1. Sc4In2AlN7 (Cm), neutral scandium vacancy (V_Sc) (site 4 of 4), vs. pure elements, 42 atoms/cell: LDA (remark: doubtful: it includes the strain energy of another functional's geometry) energy of formation 9.62 eV